We ran r2SCAN+rVV10//rev-vdW-DF2 on Hacac* → acac* + H* on the Rh(100) surface (Hacac: acetylacetone (enol), acac: acetylacetonate) (remark: not checked against measurements) and found that its reaction energy for separately adsorbed reactants and products is -0.03 eV.
When decomposition of Si3H8* to SiH3SiH2* + SiH3* on t-WSi2(112) with Si termination and a precoverage of 12.9 O/nm² (in-plane cell area 1.24 nm²) is calculated with RPBE//rev-vdW-DF2 (remark: not checked against measurements; the surface itself rearranges; it may split as it lands; may include a further rebuilding of the surface), the reaction energy for separately adsorbed reactants and products is 0.38 eV.
When Al(CH3CH(CH2)CH3)3I(a) → Al(CH3CH(CH2)CH3)2I(a) + CH3CH(CH2)CH3(a) on Al-terminated D0_23-type ZrAl3(110) is calculated with rev-vdW-DF2 (remark: this method puts whole depositions too far uphill; an adsorbate has partly split), the reaction energy for separately adsorbed reactants and products is -0.35 eV.
We ran rev-vdW-DF2 on the reaction Ru(Me-amd)2(CO)2* → Ru(Me-amd)(CO)2* + Me-amd* on Al/Ru-terminated RuAl(110) (Me-amd: N,N'-dimethylacetamidinate) (remark: this method puts whole depositions too far uphill) and found that its reaction energy for separately adsorbed reactants and products is -0.66 eV.
We ran r2SCAN+rVV10//rev-vdW-DF2 on CH3CH2CH2(ads) → CH3CHCH2(ads) + H(ads) on tetragonal MoSi2(110) (Mo/Si termination) (remark: not checked against measurements) and found that its reaction energy for separately adsorbed reactants and products is -0.10 eV.
We ran optB88-vdW//rev-vdW-DF2 on the reaction Ir(CH2CHCHCH2)(Cp)* → Ir(CH2CHCHCH2)* + (Cp)* on Ir(100) (remark: this method puts whole depositions too far uphill) and found that its reaction energy for separately adsorbed reactants and products is -4.39 eV.
We ran RPBE//rev-vdW-DF2 on the reaction SiIN(CH3)2* → N(CH3)2* + SiI* on Si/Ti-terminated Ti5Si3(0001) (remark: not checked against measurements; the program warned about an electronic state) and found that its reaction energy for separately adsorbed reactants and products is 0.37 eV.
We ran r2SCAN on r2SCAN+rVV10 geometries on the reaction Hf-O + H2S → Hf-SH + H-O of one molecule with one Hf-O bond in vitreous HfSiO4 (single representative site, r(Hf–O) = 2.07 Å, 6 O on the attacked Hf, 1 Si + 2 Hf on the leaving O, angles to the bond 100°/141°) (remark: the same calculation in r2SCAN+rVV10 missed its lab check on reaction energies; a learned potential made the glass; other bonds change too; the search is unsure in glasses with a metal; the attacked bond doesn't fully break) and found that its ΔrE relative to the infinitely separated molecule and glass, negative if exoergic is 1.21 eV.